Simulation summary

formula; symmetry; system; functional; remark; result
the reaction C6H6* + O* → cyclo[CCHCHCHCHCH]* + OH* on Ru(10-15); -; -; rev-vdW-DF2; not checked against measurements; reaction energy (each species adsorbed separately) 0.14 eV
α-cristobalite SiO2(101) with 4.9 Q³ silanols/nm²; -; "N atom (in C6H18N3Sn; bonded to 2 C and Sn) of the adsorbed product of the step O-H* + Sn(NMe2)4 → O-Sn(NMe2)3* + HNMe2, adsorbed at a surface density of 0.61 × 10¹⁴ per cm²"; r²SCAN ΔSCF on r²SCAN+rVV10 geometries; "its lab check passed, but had no case like this; the product may have lower forms"; core-level N 1s binding energy (from the vacuum level of the adsorbate-free surface, calibrated to one measured line) 404.20 eV
gas-phase dissociative ionization e⁻ + TiF4(NHMe2) → TiF3(NHMe2) + F⁺ + 2 e⁻; -; -; r²SCAN-D4//ωB97X-D3(BJ); not checked against measurements; thermochemical threshold energy at 0 K 23.43 eV
otherwise clean Si(001)-2×1; -; "reaction Si2H5* → SiH2* + SiH3* (decomposition of an adsorbed fragment; the group's SiH3 moves to a surface Si atom that is three or more bonds from its site, and its Si atom bonds to a surface Si atom that is bonded to its site) at neighbouring atoms of two dimers in one row (Si-Si2H5 and Si-H), 2.36 nm² cell"; rev-vdW-DF2//r²SCAN+rVV10; "not checked against measurements; a bare dimer is flat rather than buckled in some state"; reaction energy -0.62 eV
ScNiAl2; Cmcm, #63; crystal structure from r2SCAN, cell edges a, c, b in order of increasing length; DFT (PBEsol); -; mean Fermi velocity 4.91 ×10⁵ m/s
dissociative electron attachment to gas-phase BF2(NH2) yielding BF(NH2)⁻ + F; -; -; ωB97M-V//ωB97X-D3(BJ); not checked against measurements; thermochemical threshold energy at 0 K 6.86 eV
clean Pt(111); -; one impact of a neutral 4 eV Xe atom, incidence angle 45° from the surface normal, impact parameters 1.72 and 1.99 Å to two top-layer Pt atoms, slab at 0 K; r²SCAN molecular dynamics; "not checked against measurements; one trajectory, not a mean"; number of the slab's bonds left broken 0.00
reaction Ir(cyclo[CCH2CH2CHCHCH2CH2CH])(EtCp)* → Ir(EtCp)* + cyclo[CCH2CH2CHCHCH2CH2CH]* on Ir(111); -; -; RPBE//rev-vdW-DF2; this method puts whole depositions too far uphill; reaction energy (each species adsorbed separately) -0.43 eV
the 180° domain wall on (11-20) in wurtzite Al0.250In0.750N; -; the armchair inversion boundary, one random arrangement of 240 sites; LDA on r²SCAN+rVV10 geometries; not checked against measurements; "wall energy 269 mJ/m²; mean barrier for the wall to move one step, held flat 267 mJ/m²"
Al(N(CH3)2)2 adsorbed on Al/Co-terminated CoAl(110); -; -; r²SCAN+rVV10//rev-vdW-DF2; "the same calculation in rev-vdW-DF2 missed its lab check; the slab's lower magnetic state isn't used"; formation energy (against Al(s), CH4(g), NH3(g) and H2(g)) 1.58 eV
TaN; P-6m2, #187; He_i center, most favorable position, He surrounded by 3 N and 6 Ta atoms; DFT (r2SCAN); -; "vibrational energy ħω of He in the fixed host (lowest of three modes) 77 meV; vibrational energy ħω of He in the fixed host (middle of three modes) 129 meV; vibrational energy ħω of He in the fixed host (highest of three modes) 129 meV"
reaction RuF4* → RuF3* + F* on Al-terminated RuAl(100) precovered with 11.2 F per nm²; -; slab cell with a surface area of 1.07 nm²; harmonic transition-state theory on rev-vdW-DF2; "this method missed its lab check on clean surfaces' barriers; the surface itself rearranges; the layer rearranges into a higher form than its reference, and a lower one may exist"; "log10 of the forward rate constant in s⁻¹ (200 °C) 4.7; log10 of the forward rate constant in s⁻¹ (300 °C) 6.2; log10 of the forward rate constant in s⁻¹ (400 °C) 7.3; log10 of the backward rate constant in s⁻¹ (300 °C, per site at unit coverages) 8.4"
gas-phase ion-pair formation e⁻ + Nb(NtBu)Br → NbBr⁻ + NtBu⁺ (rearranged) + e⁻; -; -; PBE0-D3(BJ)//ωB97X-D3(BJ); "not checked against measurements; a ground state's spin is unsure"; thermochemical threshold energy at 0 K 9.99 eV
wurtzite GaN; P6_3mc, #186; W_i center, overall spin moment 0 μB when the defect charge is +4, 1 μB when it is +3, metastable arrangement when it is +3; DD-r²SCAN; -; "mass-weighted displacement ΔQ between the charge states (+4/+3) 3.38 amu^½ Å; largest displacement of an atom between the charge states (+4/+3) 0.17 Å"
MoSi2; -; step running along the [3-31] direction on the (110) facet, C11b structure, unreconstructed, one layer high, from the vicinal (2 1 -3) surface with terraces 3.4 Å wide, for the Mo atom with 6 neighbours within 3.13 Å; DFT (PBEsol); -; "outward displacement from the bulk site (normal to the vicinal surface) -0.12 Å; mean change in its bond lengths from the bulk -3.2 %; centre of its occupied d states (relative to the Fermi level) -2.19 eV"
aqueous [RuO4] complex; -; tetrahedral, S = 0; ωB97M-V/SMD//B3LYP-D4 with 12 explicit outer waters; -; mean total intrinsic atomic orbital charge on the outer waters 0.02 e